{"compound": "amorphous Si3N4 surface with 4.3 NH2 nm⁻² and 4.3 NH nm⁻²", "system": "H2 adsorbed on a full inhibitor layer of trichloro(propyl)silane (bound by Si(nPr)Cl3 + H* → SiC3H7Cl2* + HCl; 2.6 per nm²), 1.16 nm² supercell, gas pressure 10 Pa", "method": "transition-state theory on r2SCAN+rVV10", "remark": "this method missed its lab check on layers' densities and losses; one patch of a glass that a learned potential made; the slab has a lower form", "log10 of the equilibrium fractional coverage by the intact molecule, ignoring reactions (250 °C)": -7.8}
{"compound": "aqueous GaF2(H2O)-OGa(OH)2(H2O)", "system": "before any attack on the bond shown by the dash, its lowest tautomer has a proton moved", "method": "ωB97M-V/SMD//B3LYP-D4", "Ga-O Wiberg bond order (bond to the leaving group)": 0.49, "intrinsic atomic orbital charge on the central Ga [e]": 1.52, "intrinsic atomic orbital charge on the leaving O [e]": -0.82, "HOMO energy [eV]": -11.166, "LUMO energy (may be a diffuse state) [eV]": 0.209}
{"compound": "Mo(110)/m-HfO2(010)/Mo(110) stack with 5.6 extra O atoms per nm²", "system": "mean line of the regular O atoms 3 to 5.5 Å from the metal in the monoclinic HfO2(010) in a stack", "method": "LAK ΔSCF on r2SCAN geometries", "remark": "one small model of the interface; the oxide's binding energies are probably too high", "core-level O 1s binding energy (from the Fermi level, calibrated to one measured line) [eV]": 531.02}
{"compound": "W_6 cluster adsorbed on Mo(110)", "system": "minimum-energy piled-up or vertical arrangement", "method": "r2SCAN+rVV10", "shortest W-W distance within the cluster [Å]": 2.42, "shortest distance to a surface Mo atom [Å]": 2.41, "net Bader charge on the cluster [e]": -0.37, "net Hirshfeld spin moment on the cluster [μB]": 0.0, "adhesion energy against the free cluster frozen in this shape (positive if bound) [eV]": 20.91}
{"compound": "Sn-doped 4H-SiC (P6₃mc, 3.0×10²¹ cm⁻³, 6.25% of Si sites substituted)", "system": "neutral dopant in a periodic supercell, hexagonal site with 4 C neighbors, undoped r2SCAN lattice parameters, 3m site symmetry, without SOC", "method": "HSE06 on r2SCAN geometries", "remark": "not checked against measurements; another form is close in energy, and other methods may prefer it", "number of free carriers per dopant in the host's bands": 0.00}
{"compound": "interstitial H in amorphous InGaZnO4 (cooled at 270 K/ps)", "system": "168-atom sample no. 5", "method": "r2SCAN + transition-state theory", "remark": "a learned potential made the glass; not checked against measurements", "ratio of the proton's diffusivity to the deuteron's (at 100 °C)": 2.5, "ratio of the proton's diffusivity to the deuteron's (at 200 °C)": 1.9, "ratio of the proton's diffusivity to the deuteron's (at 300 °C)": 1.7, "ratio of the proton's diffusivity to the deuteron's (at 400 °C)": 1.5}
{"compound": "gas-phase reaction SiBr3I → SiBr3 + I", "method": "optB88-vdW//PBE0-D3(BJ)", "reaction enthalpy at 298 K [kJ/mol]": 263.5}
{"compound": "[AlMe2(OiPr)]2 adsorbed on hydroxylated α-Al2O3(0001), with 15.3 bridging OH per nm²", "system": "undissociated, 0.73 molecules/nm²", "method": "rev-vdW-DF2//r2SCAN+rVV10", "remark": "not checked against measurements", "adsorption energy (negative if bound) [eV]": -0.77}
{"compound": "wurtzite aluminum nitride", "space_group": "P6_3mc", "system": "H substituting for N, defect charge +2, conc. 1E20 cm-3, temp. 300 K, relaxation-time approx., w/o free-carrier scattering", "method": "PBEsol (partly with r2SCAN force constants) + T-matrix and Boltzmann transport", "remark": "the same calculation in r2SCAN missed its lab check on dopants that give free carriers; the defect's scattering is probably a little low", "phonon frequency (below which 50% of the heat is carried) [THz]": 3.1, "phonon mean free path (below which 50% of the heat is carried) [nm]": 530}
{"compound": "amorphous oxide of Ga and Zn in the atomic ratio 2:1", "system": "O atom (bonded to 2 Ga and 1 Zn; 2.85 Å from the defect) (the lower in coupling of 2 such) at an O vacancy holding two H (charge 0; as two H on metals; the missing O was bonded to 3 Ga; nearest metals Ga at 1.6 Å, Ga at 2.2 Å, Ga at 3.1 Å, Zn at 3.2 Å and Ga at 3.3 Å)", "method": "HSE06 on r2SCAN geometries", "remark": "such values missed their lab check; a learned potential made the glass", "quadrupole coupling C_Q of ¹⁷O [MHz]": 3.28}
{"compound": "amorphous oxide of Ga and Zn in the atomic ratio 1:1", "system": "O atom (neighbours Ga at 1.87 Å (which has 4 O), Zn at 1.99 Å (3 O), Ga at 2.10 Å (5 O), Zn at 2.18 Å (4 O); 3.2 Å from the defect) at an O vacancy (charge +1; the missing O was bonded to 1 Ga and 3 Zn; nearest metals Zn at 1.9 Å, Zn at 2.0 Å, Zn at 2.1 Å, Ga at 2.1 Å and Ga at 3.2 Å)", "method": "r²SCAN", "remark": "not checked against measurements; a learned potential made the glass; this form is never the stable one in HSE06", "isotropic ¹⁷O hyperfine coupling [MHz]": -46.6, "principal ¹⁷O hyperfine value (smallest in size) [MHz]": -38.9, "principal ¹⁷O hyperfine value (middle in size) [MHz]": -39.2, "principal ¹⁷O hyperfine value (largest in size) [MHz]": -61.7}
{"compound": "HfO2/SiO2 on strained Si0.5Ge0.5(001) with the in-plane lattice constant of Si", "system": "Si atom (bonded to 4 O at 1.60 to 1.63 Å; 2.5 Å into the amorphous SiO2 from the SiO2/HfO2 interface nearest the channel's upper face) in a stack", "method": "r2SCAN ΔSCF on HSE06 geometries", "remark": "atoms' shifts narrowly missed their lab check; one small model of the interface; the alloy is an ordered stand-in; the frozen core made Si's shifts 12% too large in test molecules; includes this model's interface dipole", "core-level Si 2p binding-energy shift (relative to the mean line inside the Si0.5Ge0.5) [eV]": 3.64}
{"compound": "the gas-phase dissociation GeCl3(OMe)⁻ → GeCl2(OMe)⁻ + Cl", "method": "ωB97M-V//ωB97X-D3(BJ)", "remark": "not checked against measurements", "dissociation energy at 0 K [eV]": 1.93}
{"compound": "amorphous 2:2:1 indium-gallium-zinc oxide", "system": "O atom (bonded to 3 In and 1 Ga; 2.96 Å from the defect) at interstitial H (charge -1; as H on metal; nearest metals Ga at 1.6 Å, Ga at 2.4 Å, Zn at 2.5 Å, Zn at 3.0 Å and In at 3.5 Å)", "method": "r²SCAN", "remark": "such values missed their lab check; a learned potential made the glass; usually not the lowest form at this charge; includes a lasting rearrangement of the glass", "quadrupole coupling C_Q of ¹⁷O [MHz]": 2.21, "field-gradient asymmetry η": 0.23}
{"compound": "a free-standing (111) film of 5 cation layers cut from polar orthorhombic (Pca21) HfO2", "system": "polar axis c, with 4 × (O replaced by NH) on each face per 45 Å² cell", "method": "r2SCAN+rVV10", "remark": "not checked against measurements", "mean cation Bader charge in cation layer 1 (counted from the polarization's positive face) [e]": 2.54, "mean cation Bader charge in cation layer 2 (counted from the polarization's positive face) [e]": 2.66, "mean cation Bader charge in cation layer 3 (counted from the polarization's positive face) [e]": 2.66, "mean cation Bader charge in cation layer 4 (counted from the polarization's positive face) [e]": 2.63, "mean cation Bader charge in cation layer 5 (counted from the polarization's positive face) [e]": 2.57}
{"compound": "amorphous 2:1:2 indium-gallium-zinc oxide", "system": "Ga atom (bonded to 5 O; 3.52 Å from the defect) at an O vacancy holding one H (charge -1; as H on metal; the missing O was bonded to 1 In, 1 Ga and 1 Zn; nearest metals Ga at 1.9 Å, Zn at 1.9 Å, In at 2.2 Å, In at 3.5 Å and Ga at 3.5 Å)", "method": "HSE06 on r2SCAN geometries", "remark": "such values missed their lab check; a learned potential made the glass; it may ionize in a larger cell; metals trap two of the electrons, and in HSE06 such forms are almost never as stable as charge +1", "quadrupole coupling C_Q of ⁷¹Ga [MHz]": 11.8}
{"compound": "Hf-substituted anatase TiO2 (1 Hf on Ti sites per 8 formula units)", "system": "P-42m film in (001) orientation, strained 0% along both in-plane directions", "method": "DD-PBE0 on r2SCAN+rVV10 geometries", "remark": "not checked against measurements", "calculated band gap [eV]": 3.58}
{"compound": "a single Mo adatom on bare TiN(100)", "method": "rev-vdW-DF2", "remark": "the same calculation in r2SCAN+rVV10 missed its lab check on barriers; functionals disagree on its spin", "hopping diffusion barrier in the easiest direction [eV]": 0.349}
{"compound": "S-adsorbed Ru(0001) (θ = 4.0 S/nm², initially adsorbate-free surface)", "system": "removal of one surface atom as Ru(g), 0.76 nm² slab cell", "method": "RPBE//r2SCAN+rVV10", "remark": "not checked against measurements; an upper bound", "removal energy (at the easiest site found, with any ligands taken from the surface) [eV]": 7.81}
{"compound": "(101)-oriented α-cristobalite SiO2 with a single-silanol surface concentration of 4.9 × 10¹⁴ cm⁻²", "system": "surface O atom (bonded to 2 Si, and to C of the adsorbate; 1.8 Å below the adsorbate-free surface's top heavy atom) beside intact adsorbed CH2, adsorbed at an areal density of 0.61/nm²", "method": "r2SCAN+rVV10", "remark": "at best metastable, as a reacted form is lower", "shortest bond length O-Si [Å]": 1.72, "longest bond length O-Si [Å]": 1.73, "bond length O-C (to the adsorbate) [Å]": 1.58}
{"compound": "interstitial O atom in the vicinity of the a-HfO2/a-SiO2 interface", "system": "2.2 Å into the amorphous SiO2 from interface 2, bonded to 1 O + 1 Si at charge 0, bonded to 1 Hf + 1 Si at charge -2", "method": "HSE06", "remark": "one site in one model", "net spin moment (charge state 0) [μB]": 0.00, "length of the O atom's shortest bond, to O (charge state 0) [Å]": 1.451, "intrinsic atomic orbital (IAO) charge of the O atom (charge state 0) [e]": -0.46}
{"compound": "elementary step SiHOC(CH3)(CHC(CH3)(O))* → SiOC(CH3)(CHC(CH3)(O))* + H* over the Ir(211) slab", "method": "rev-vdW-DF2", "remark": "not checked against measurements", "reaction energy (each species adsorbed separately) [eV]": -1.15}
{"compound": "perovskite CaTiO3", "system": "(001) film at 0% biaxial strain, space group Pnma, pseudocubic axes a ≤ b", "method": "PBEsol", "remark": "the same calculation in PBEsol on the r2SCAN+rVV10 structure missed its lab check", "optical permittivity along a": 6.28, "optical permittivity along b": 6.28, "optical permittivity along c": 6.28}
{"compound": "SiMe3Cl adsorbed on Si(100)-(2×1), with one H on each dimer atom", "system": "undissociated, 0.85 molecules/nm²", "method": "ωB97M-V//r2SCAN+rVV10", "remark": "not checked against measurements", "adsorption energy (negative if bound) [eV]": -0.38}